Hf2TiTaN4 (P2/m) was studied in MACE-MPA-0 (machine-learned potential), where its lowest optical phonon frequency at Γ (imaginary shown as negative) equals 53.05 cm-1.